Simulation summary

crystal & symmetry & functional & result \\
\hline
monoclinic Fe₃Pt₂Pd₃Ni₄ & P2/m, No. 10 & EAM (force field) & arithmetic mean of the Voigt and Reuss shear moduli 50.42 GPa; polycrystalline Young's modulus (Hill) 137.7 GPa \\
hexagonal Fe₆Sn₂GeSi₃ & P6̄m2, No. 187 & DFT-PBEsol & formation energy from the elements -0.3 eV/atom \\